Q: What does r2SCAN+rVV10 give for the reaction Ru(EtCp)2 → Ru(EtCp)* + EtCp* (Ru(EtCp)2 = bis(ethylcyclopentadienyl)ruthenium) at a full inhibitor layer of aniline (bound by aniline → C6H6N* + H*; 2.7 per nm²), less one molecule per cell, on clean (010) surface of orthorhombic NiSi (Pnma, b < a and b < c) (1.13 nm² surface unit cell) (remark: not checked against measurements; the slab has a lower form)?
A: The energy of the adsorbed products relative to the separated reactants is -1.73 eV.

Q: What does transition-state theory on r2SCAN+rVV10 give for the reaction [C4H9S]* + TiI4 → I* + [C4H9S]TiI3* at a full inhibitor layer of butanethiol (bound by BuSH → C4H9S* + ½ H2; 5.6 per nm²), less one molecule per cell, on bare TiN(100) (1.78 nm² cell, gas at 10 Pa) (remark: not checked against measurements; from a constrained structure, not a true saddle; in the adsorbed product the ligand only bridges to the surface; other bonds change too; the product can fall back, so it assumes a further step that takes 1 s; the reference layer relaxed to a lower form; the top is only an upper limit; the top may be a constrained point on the way into the layer; the top of the way in, as none of the reaction's own was located; with estimated vibrations)?
A: The log10 of the net rate per site in s⁻¹ at 250 °C, ignoring competing reactions is -19.9, the log10 of the net rate per site in s⁻¹ at 400 °C, ignoring competing reactions is -18.5 and the log10 of the net rate per site in s⁻¹ at 550 °C, ignoring competing reactions is -17.6.

Task: estimate the optB88-vdW//r2SCAN+rVV10 result for the reaction [C4H12NSi]* + RuCpEt(CO)2 → [C4H12NSi]Ru(C5H5)Et(CO)* + CO (RuCpEt(CO)2 = dicarbonyl(cyclopentadienyl)(ethyl)ruthenium) at a full inhibitor layer of bis(dimethylamino)dimethylsilane (bound by SiMe2(NMe2)2 + H* → SiC4H12N* + C2H7N; 2.1 per nm²), less one molecule per cell, on amorphous SiO<sub>2</sub> surface with an OH density of 4.1 nm⁻² (1.45 nm² surface unit cell) (remark: not checked against measurements; one patch of a glass that a learned potential made; the reference layer relaxed to a lower form; the slab has a lower form).
Answer: energy of the adsorbed products relative to the separated reactants 0.91 eV and ΔE, separated reactants → separated products 1.18 eV

Q: What does transition-state theory on optB88-vdW//r2SCAN+rVV10 give for tricarbonyl(trimethylenemethane)ruthenium adsorbed on a full inhibitor layer of (dimethylamino)trimethylsilane (bound by SiMe3(NMe2) → SiC3H9* + C2H6N*; 0.8 per nm²) on clean a-HfO<sub>2</sub> surface (1.19 nm² surface unit cell) (remark: not checked against measurements; one patch of a glass that a learned potential made; with estimated vibrations)?
A: The k<sub>B</sub> T² d ln k<sub>des</sub>/dT for molecular desorption at 250 °C is 1.14 eV, the log10 of the rate coefficient for molecular desorption in s⁻¹ at 150 °C is 4.2, the log10 of the rate coefficient for molecular desorption in s⁻¹ at 250 °C is 6.8 and the log10 of the rate coefficient for molecular desorption in s⁻¹ at 350 °C is 8.6.

Q: What does rev-vdW-DF2//r2SCAN+rVV10 give for the reaction Ru(tmm)(CO)3 → Ru(tmm)(CO)2* + CO* (Ru(tmm)(CO)3 = tricarbonyl(trimethylenemethane)ruthenium) at a full inhibitor layer of FC6H4NH2 (bound by FC6H4NH2 → C6H5NF* + ½ H2; 2.5 per nm²) on clean Ru(0001) (1.57 nm² surface unit cell) (remark: not checked against measurements; the inhibitors move aside, over an unknown barrier)?
A: The energy of the adsorbed products relative to the separated reactants is -0.96 eV.

Task: estimate the transition-state theory on r2SCAN+rVV10 result for the reaction MoCl5 → MoCl4* + Cl* at a full inhibitor layer of FC6H4NH2 (bound by FC6H4NH2 → C6H5NF* + ½ H2; 2.6 per nm²), less one molecule per cell, on bare Mo(110) (1.54 nm² cell, gas at 10 Pa) (remark: not checked against measurements; its electronic state is in doubt; the product can fall back, so it assumes a further step that takes 1 s; with estimated vibrations).
Answer: log10 of the net rate per site in s⁻¹ at 250 °C, ignoring competing reactions -0.1, log10 of the net rate per site in s⁻¹ at 400 °C, ignoring competing reactions -0.1 and log10 of the net rate per site in s⁻¹ at 550 °C, ignoring competing reactions -0.1

Task: estimate the optB88-vdW//r2SCAN+rVV10 result for the reaction SiH3(NSi2H6) → SiH3* + NSi2H6* at a full inhibitor layer of aniline (bound by aniline → C6H6N* + ½ H2; 2.7 per nm²) on bare W(110) (1.48 nm² cell) (remark: not checked against measurements; other bonds change too).
Answer: energy of the adsorbed products relative to the separated reactants -0.79 eV

Q: What does rev-vdW-DF2//r2SCAN+rVV10 give for (tert-butylimido)tris(dimethylamido)tantalum adsorbed on bare Cu(111) (1.48 nm² cell) (remark: this method missed its lab check on desorption)?
A: The adsorption energy for molecular (undissociated) adsorption, negative if favourable is -1.40 eV.

Q: What does r2SCAN+rVV10 give for the reaction Ru(EtCp)2 → C14H17Ru* + H* (by C-H scission; Ru(EtCp)2 = bis(ethylcyclopentadienyl)ruthenium) at a full inhibitor layer of bis(dimethylamino)dimethylsilane (bound by SiMe2(NMe2)2 + H* → SiC4H12N* + C2H7N; 2.0 per nm²), less one molecule per cell, on amorphous MoO<sub>3</sub> with 4.1 OH/nm² (model of the native oxide on Mo) (1.46 nm² surface unit cell) (remark: not checked against measurements; one patch of a glass that a learned potential made)?
A: The energy of the adsorbed products relative to the separated reactants is -0.70 eV.

Task: estimate the ωB97M-V//r2SCAN+rVV10 result for the reaction MoO2Cl2 → MoO2Cl* + Cl* on hydroxylated hexagonal La2O3(0001), with 10.0 OH per nm² (1.20 nm² cell) (remark: not checked against measurements; other bonds change too; the product is barely a minimum; the slab has a lower form; the surface has many forms, and lower ones may exist).
Answer: energy of the adsorbed products relative to the separated reactants -2.99 eV

Q: What does HSE06-D3(BJ)//r2SCAN+rVV10 give for the reaction Mo(CO)6 → Mo(CO)5* + CO on H-passivated Ge(100)-2×1 with each dimer atom bonded to one H (1.28 nm² surface unit cell) (remark: not checked against measurements)?
A: The energy of the adsorbed products relative to the separated reactants is 0.24 eV, the ΔE, separated reactants → separated products is 0.32 eV and the energy required to desorb the gaseous product is 0.08 eV.

Task: estimate the r2SCAN+rVV10 result for the reaction C11H19O2* + H2 → Hthd + H* at a full inhibitor layer of 2,2,6,6-tetramethyl-3,5-heptanedione (enol) (bound by Hthd + OH* → C11H19O2* + H2O; 1.8 per nm²) on amorphous Al<sub>2</sub>O<sub>3</sub> surface with an OH density of 7.2 nm⁻² (1.11 nm² surface unit cell) (remark: crowded by its periodic images; one patch of a glass that a learned potential made; the slab has a lower form).
Answer: Bader partial charge on the reacting Al atom in the transition-state structure 2.58 e

Q: What does transition-state theory on ωB97M-V//r2SCAN+rVV10 give for H2 adsorbed on amorphous Ta2O5 with 4.7 OH per nm², carrying the product of O-H* + RuCpEt(CO)2 → O-Ru(C5H5)(CO)2* + C2H6 (1.27 nm² cell, gas at 10 Pa) (remark: not checked against measurements; one patch of a glass that a learned potential made; the slab has a lower form)?
A: The log10 of the equilibrium fractional coverage by the intact molecule at 250 °C, ignoring reactions is -7.8.

Task: estimate the transition-state theory on rev-vdW-DF2//r2SCAN+rVV10 result for the reaction [C7H5O2]* + MoO2Cl2 → Cl* + [C7H5O2]MoO2Cl at a full inhibitor layer of benzoic acid (bound by PhCOOH + NH2* → C7H5O2* + NH3; 4.3 per nm²), less one molecule per cell, on amorphous Si<sub>3</sub>N<sub>4</sub> surface with 4.3 NH<sub>2</sub> nm⁻² and 4.3 NH nm⁻² (cell footprint 1.16 nm², gas pressure set to 10 Pa) (remark: not checked against measurements; an unconfirmed saddle; its edge-sharing tetrahedra may be unusually reactive; one patch of a glass that a learned potential made; the slab has a lower form; with estimated vibrations).
Answer: log10 of the rate constant from the adsorbed state in s⁻¹ at 400 °C -2.2